Calculated properties

formula  symmetry  functional  largest electro-optic tensor element r_ij [pm/V]  largest EO figure of merit n³r [pm/V]  max. EO figure of merit n³r/ε_r (ε_r parallel to the field) [pm/V]
GeSi3O8  P3_221  r²SCAN  0.50  1.96  0.41
alpha-ZnP2  P43212  r²SCAN  0.02  0.63  0.06